Calculated properties

| Compound | Case | Theory | Remark | Result |
|---|---|---|---|---|
| pristine W(110) | Hf(NO3)4 adsorbed on a full inhibitor layer of acetylacetone (enol) (bound by Hacac → C5H7O2* + ½ H2; 2.7 per nm²), 10 Pa gas pressure, 1.48 nm² cell | transition-state theory on optB88-vdW//r2SCAN+rVV10 | not checked against measurements; with estimated vibrations | log10 θ_mol,eq (fractional, non-reactive) at 250 °C -5.0 |
| amorphous Ga-Zn-O with Ga:Zn = 1:5 | O atom (neighbours Zn at 1.91 Å (which has 4 O), Ga at 1.94 Å (4 O), Zn at 1.95 Å (4 O), Zn at 2.00 Å (3 O); 2.83 Å from the defect) at an O vacancy holding one H (charge +1; as H on metal; the missing O was bonded to 4 Zn; nearest metals Zn at 1.8 Å, Zn at 1.9 Å, Zn at 1.9 Å, Zn at 2.7 Å and Ga at 3.8 Å) | LAK on r2SCAN geometries | such values missed their lab check; a learned potential made the glass; the sign means little, as η is near 1 | ¹⁷O QCC (C_Q) -2.01 MHz; asymmetry parameter η of the electric field gradient tensor 0.95 |